First-principles data

| Formula | Space group | Functional | Result |
|---|---|---|---|
| MgZr5In6 | C2/m | DFT-r2SCAN | plasma frequency 2.81 eV; rms Fermi velocity 3.64 ×10⁵ m/s; resistivity times mean free path 25.1 ×10⁻¹⁶ Ω m²; lowest plasma frequency 2.25 eV; highest plasma frequency 3.29 eV; resistivity times mean free path along best axis 19.8 ×10⁻¹⁶ Ω m² |
| Rb3TiSe3 | C2/m | r2SCAN+rVV10 | electrons per atom (filled shells, Rb 4p) 6.0; band centre from the valence band top (filled shells, Rb 4p) -12.42 eV; electrons per atom (filled shells, Ti 3d) 2.8; band centre from the valence band top (filled shells, Ti 3d) -2.33 eV; electrons per atom (filled shells, Se 4p) 5.0; band centre from the valence band top (filled shells, Se 4p) -3.03 eV |
| Ag3SiF8 | C222 | DFT-r2SCAN | log moment slope with log volume 0.05; hydrostatic bulk modulus 22.6 GPa |
| Cs4V2Se7 | C2/m | r2SCAN+rVV10 | mean electron effective mass 1.90 electron masses |
| BiSb2 | Cm | DFT-HSE06 | calculated band gap 0.00 eV |
| Ca2AgGe2 | C2/m | DFT-r2SCAN | mean interband ε2 from 800 to 2500 nm 9.6 |
| Cm2TeS2 | P-3m1 | r2SCAN+rVV10 | energy above hull 0.0 meV/atom; cohesive energy 5.44 eV/atom; density 8.27 g/cm³; net moment 0.00 μB per formula unit; formation energy with spin-orbit coupling -2.019 eV/atom |
| Cs2SrCaBr6 | Fm-3m | r2SCAN+rVV10 | mean Bader charge (Cs) 0.88 e; mean Bader charge (Sr) 1.57 e; mean Bader charge (Ca) 1.55 e; mean Bader charge (Br) -0.81 e |